Simulation summary

r2SCAN predicts that a neutral Zr vacancy in Zr4NiCu (P4/mcc) (24-atom cell, from the pure elements) has a defect formation energy of 2.49 eV.
MACE-MPA-0 (machine-learned potential) predicts that a neutral Fe vacancy (site 2 of 3) in MnFe5Co6 (Immm) (24-atom cell, from the pure elements) has a defect formation energy of 2.08 eV.
r2SCAN predicts that the neutral Ti vacancy (site 3 of 4) in monoclinic HfTi5C3 (#12) (36-atom simulation cell, with respect to the elemental phases) has a defect formation energy of 5.05 eV.
PBEsol gives a neutral Al self-interstitial in tetragonal Y2NiAl8 (#123) (33-atom simulation cell, with respect to the elemental phases) a defect formation energy of 1.28 eV.
HSE06 predicts that neutral antisite In on the Se sublattice in hexagonal Zr4InC2Se (#187) (32-atom simulation cell, with respect to the elemental phases) (remark: doubtful: it includes the strain energy of another functional's geometry) has a defect formation energy of 4.10 eV.
r2SCAN gives neutral antisite Hf on the Ta sublattice (site 2 of 3) in trigonal HfTa5C6 (#164) (48-atom simulation cell, with respect to the elemental phases) (remark: doubtful) a defect formation energy of -0.97 eV.
HSE06 predicts that the neutral As vacancy in tetragonal InAlAsSb (#115) (32-atom simulation cell, with respect to the elemental phases) (remark: doubtful: it includes the strain energy of another functional's geometry) has a defect formation energy of 3.45 eV.
vdW-DF2 predicts that neutral N in an interstitial position in trigonal Ba3ScTi2O9 (#164) (30-atom simulation cell, with respect to the elemental phases) (remark: doubtful: it includes the strain energy of another functional's geometry) has a defect formation energy of 3.31 eV.
PBEsol predicts that a neutral Ag vacancy in Pd3AgCu2 (P4/mmm) (24-atom cell, from the pure elements) has a defect formation energy of 1.79 eV.
r2SCAN predicts that the neutral In vacancy (next to 5 In) in tetragonal BaZnIn6 (#123) (32-atom simulation cell, with respect to the elemental phases) has a defect formation energy of 0.42 eV.
SevenNet-0 (machine-learned potential) predicts that the neutral Zn vacancy in trigonal LuCuZnAs2 (#156) (30-atom simulation cell, with respect to the elemental phases) has a defect formation energy of 0.88 eV.
rev-vdW-DF2 gives a neutral W vacancy in WMo5Al2 (P-4m2) (32-atom cell, from the pure elements) (remark: doubtful: it includes the strain energy of another functional's geometry) a defect formation energy of 3.16 eV.
optB86b-vdW predicts that the neutral Se vacancy in rhombohedral Ge4SSeTe2 (#160) (32-atom simulation cell, with respect to the elemental phases) (remark: doubtful: it includes the strain energy of another functional's geometry) has a defect formation energy of 1.97 eV.
LDA gives the neutral In vacancy in orthorhombic YSc2InN4 (#65) (32-atom simulation cell, with respect to the elemental phases) (remark: doubtful: it includes the strain energy of another functional's geometry) a defect formation energy of 5.67 eV.
rev-vdW-DF2 predicts that a neutral Se-on-S antisite in Y6PSe3S2 (C2/m) (36-atom cell, from the pure elements) (remark: doubtful: it includes the strain energy of another functional's geometry) has a defect formation energy of 0.83 eV.
MS-PBEl gives the neutral Zn vacancy (site 2 of 3) in tetragonal Ba2Au3Zn4Al (#115) (40-atom simulation cell, with respect to the elemental phases) (remark: doubtful: it includes the strain energy of another functional's geometry) a defect formation energy of 0.69 eV.
PBEsol gives neutral antisite In on the Sb sublattice in monoclinic Sr2InSbO6 (#14) (40-atom simulation cell, with respect to the elemental phases) a defect formation energy of 4.33 eV.
GAM predicts that a neutral Cl vacancy in Rb2GeCl4Br2 (I4/mmm) (36-atom cell, from the pure elements) (remark: doubtful: it includes the strain energy of another functional's geometry) has a defect formation energy of 1.31 eV.
HSE06 predicts that the neutral Sb vacancy in hexagonal Pt2BiSb (#187) (32-atom simulation cell, with respect to the elemental phases) (remark: doubtful: it includes the strain energy of another functional's geometry) has a defect formation energy of 1.65 eV.
SOGGA11 gives a neutral Cu-on-Al antisite (site 1 of 4) in Co3Cu3Al8 (P-1) (28-atom cell, from the pure elements) (remark: doubtful: it includes the strain energy of another functional's geometry) a defect formation energy of 1.06 eV.
HSE06 gives a neutral Pt interstitial in Ba2IrPt3Ge4 (P-4m2) (30-atom cell, from the pure elements) (remark: doubtful: it includes the strain energy of another functional's geometry) a defect formation energy of 0.65 eV.
PBEsol gives the neutral Mn vacancy in monoclinic MnFeSi2 (#4) (32-atom simulation cell, with respect to the elemental phases) a defect formation energy of 1.53 eV.
PBEsol predicts that neutral antisite W on the Mo sublattice (site 1 of 2) in monoclinic TaWMo2N4 (#5) (24-atom simulation cell, with respect to the elemental phases) has a defect formation energy of 0.44 eV.
r2SCAN predicts that the neutral C vacancy (site 4 of 4) in monoclinic Ti5V3C4 (#8) (36-atom simulation cell, with respect to the elemental phases) has a defect formation energy of 2.84 eV.
PBEsol predicts that the neutral Ca vacancy in tetragonal ordered Ba0.75Ca0.25Se (#123) (32-atom simulation cell, with respect to the elemental phases) has a defect formation energy of 6.18 eV.
PBEsol gives a neutral S vacancy (site 4 of 6) in W3MoS6Te2 (P3m1) (36-atom cell, from the pure elements) (remark: doubtful: it includes the strain energy of another functional's geometry) a defect formation energy of 3.72 eV.
HSE06 gives neutral antisite Al on the Sb sublattice in orthorhombic GaAl2As2Sb (#44) (30-atom simulation cell, with respect to the elemental phases) (remark: doubtful: it includes the strain energy of another functional's geometry) a defect formation energy of 2.73 eV.
MACE-MPA-0 (machine-learned potential) gives the neutral Sb vacancy in cubic Ba2LuSbO6 (#225) (40-atom simulation cell, with respect to the elemental phases) a defect formation energy of 13.08 eV.
PET-OMat-S (machine-learned potential) predicts that the neutral Si vacancy (4-fold site) in tetragonal Sr2Pt4NiSi3 (#115) (30-atom simulation cell, with respect to the elemental phases) has a defect formation energy of 1.49 eV.
r²SCAN+rVV10 gives a neutral vanadium self-interstitial in trigonal TlGeVCl6 (#149) (27-atom simulation cell, with respect to the elemental phases) (remark: doubtful: it includes the strain energy of another functional's geometry) a defect formation energy of -1.71 eV.
r2SCAN gives neutral antisite Bi on the In sublattice (site 3 of 3) in trigonal AuInBi (#156) (36-atom simulation cell, with respect to the elemental phases) a defect formation energy of 0.63 eV.
r²SCAN-L predicts that a neutral Pt vacancy (next to 2 Si) in Y2Pt5Si2 (P4/mmm) (36-atom cell, from the pure elements) (remark: doubtful: it includes the strain energy of another functional's geometry) has a defect formation energy of 1.58 eV.